DFT results

| formula | symmetry | theory | result |
|---|---|---|---|
| ScHf3N4 | Pm-3m | r2SCAN | specific surface energy of the easiest face in its most favourable termination 1.65 J m⁻²; work function Φ for the most stable facet and termination 1.89 eV |
| Y4Zn3In | R-3m | r2SCAN | specific surface energy of the easiest face in its most favourable termination 1.07 J m⁻²; work function Φ for the most stable facet and termination 3.78 eV |
| V4SiC2 | P6_3/mmc | r2SCAN | specific surface energy of the easiest face in its most favourable termination 2.92 J m⁻²; work function Φ for the most stable facet and termination 4.72 eV |
| CrB-type ScSi | - | r2SCAN | specific surface energy of the easiest face in its most favourable termination 1.21 J m⁻²; work function Φ for the most stable facet and termination 2.57 eV |
| Ni2SbTe | P-6m2 | r2SCAN+rVV10 | specific surface energy of the easiest face in its most favourable termination 0.17 J m⁻²; work function Φ for the most stable facet and termination 4.72 eV |
| HfAl7 | Fm-3m | r2SCAN | specific surface energy of the easiest face in its most favourable termination 0.93 J m⁻²; work function Φ for the most stable facet and termination 4.15 eV |
| Ti2C | Fd-3m | r2SCAN | specific surface energy of the easiest face in its most favourable termination 2.31 J m⁻²; work function Φ for the most stable facet and termination 4.66 eV |
| BaZn11 | I41/amd | r2SCAN | specific surface energy of the easiest face in its most favourable termination 0.63 J m⁻² |